Computed values

Within DFT (r2SCAN), V2Ir3Ga (space group P4/mmm) is found to have a N(E$_{F}$) with SOC of 0.58 per eV per atom.
La2ScZn (space group Imm2) was studied in DFT (r2SCAN), where its volume equals 28 Å3/atom.
Cu2Ge2AsP3 (space group C2) was studied in DFT (r2SCAN) (remark: metallic, and in good metals electrons carry most of the heat), where its K/μ equals 3.42, its compressional wave velocity equals 5.06 km/s, its shear sound velocity equals 2.32 km/s, its mean sound speed equals 2.61 km/s, its θ$_{D}$ equals 291 K and its minimum lattice thermal conductivity equals 0.75 W/mK.
Within r²SCAN+rVV10, Li$_{4}$Pa$_{3}$Se$_{8}$ (lithium protactinium selenide) (space group #166) is found to have a total magnetic moment per atom of 0.0 Bohr magnetons per atom.
V$_{4}$ZnGeC$_{2}$ (space group #187) was studied in DFT (r2SCAN) (remark: metallic, and in good metals electrons carry most of the heat), where its electronic thermal conductivity from the Wiedemann–Franz law at room temperature equals 13 W/mK, its K/μ equals 1.60, its compressional wave velocity equals 7.18 km/s, its shear sound velocity equals 4.19 km/s, its mean sound speed equals 4.64 km/s, its θ$_{D}$ equals 607 K and its minimum lattice thermal conductivity equals 1.7 W/mK.
Within DFT (r2SCAN), Sr8Ir2In (space group C2/m) (remark: elastically unstable) is found to have an elastic tensor component C$_{46}$ of -2.8 GPa.
Within r²SCAN+rVV10, CsLi$_{2}$ICl$_{2}$ (space group #11) is found to have an occupation n_5p per Cs atom of 6.0, an occupied Cs 5p band center relative to the valence band maximum of -6.32 eV, an occupation n_5p per I atom of 5.7, an occupied I 5p band center relative to the valence band maximum of -0.70 eV, an occupation n_3p per Cl atom of 5.8 and an occupied Cl 3p band center relative to the valence band maximum of -1.23 eV.
the Cu-Al compound Cu$_{3}$Al (space group #62) was studied in DFT (r2SCAN), where its absorption cross section per unit volume of a small sphere in water from 400 to 700 nm equals 24 μm²/μm³ and its absorption cross section per unit volume of a small sphere in water from 700 to 1350 nm equals 2.2 μm²/μm³.
Within r²SCAN+U+rVV10, KHgCoCl$_{5}$ (potassium mercury cobalt chloride) (space group #15) is found to have a density of states effective mass for electrons of 0.85 m_e, a CB effective density of states at room temperature of 2e+19 cm⁻³, a splitting between the lowest CB and the next like-spin CB of 0.36 eV, a valence-band hole effective mass of 2.6 m_e, a m$_{dh}$* of 2.9 m_e and an effective density of states in the valence band at room temperature of 1.2e+20 cm⁻³.
Within r²SCAN shifted to the HSE06 gap, the Cs-K-Au compound Cs$_{3}$KAu$_{4}$ (space group #47) is found to have a refractive index along the a axis at 589 nm of 3.06, a refractive index at 589 nm for light polarized along b of 3.07 and a refractive index for 589 nm light polarised parallel to the c-axis of 3.07.
Y$_{2}$ScIn$_{3}$Se$_{6}$ (yttrium scandium indium selenide) (space group #12) was studied in r²SCAN+rVV10, where its CBM effective mass equals 0.94 m_e.
Within r²SCAN+rVV10, C$_{12}$H$_{16}$N$_{2}$O$_{4}$S (space group #5) is found to have a hull distance of 148 meV atom⁻¹, a crystal binding energy relative to isolated atoms of 4.74 eV/atom and a volumetric mass density of 1.48 g cm⁻³.
Within DFT (r2SCAN), the Y-Zn-Al compound Y$_{2}$Zn$_{16}$Al (space group #160) is found to have a ρλ along the worst axis of 23.8 ×10⁻¹⁶ Ω m².
Cs4HCl2F (space group P2/m) was studied in r²SCAN+rVV10, where its m$_{e}$*[010] equals 0.54 m_e, its conduction-band effective mass 7° off the bc-plane normal equals 0.67 m_e and its electron effective mass in a direction tilted 7 degrees from the c axis equals 1.2 m_e.
Within DFT (r2SCAN), Yb$_{2}$Zn(SO$_{4}$)$_{2}$(TeO$_{3}$)$_{2}$ (space group #2) is found to have an elastic tensor component C$_{24}$ of -7.0 GPa, an elastic tensor component C$_{25}$ of 1.9 GPa, an elastic tensor component C$_{26}$ of 20.7 GPa, an elastic tensor component C$_{34}$ of -14.4 GPa, an elastic tensor component C$_{35}$ of -2.8 GPa and an elastic tensor component C$_{36}$ of 0.9 GPa.
CrTi3Sb2(PO4)6 (space group P1) was studied in r²SCAN+U, where its elastic tensor component C$_{11}$ equals 103 GPa, its elastic tensor component C$_{12}$ equals 1.7 GPa, its elastic tensor component C$_{13}$ equals 28.8 GPa, its elastic tensor component C$_{22}$ equals 106 GPa, its elastic tensor component C$_{23}$ equals 28.8 GPa and its elastic tensor component C$_{33}$ equals 116 GPa.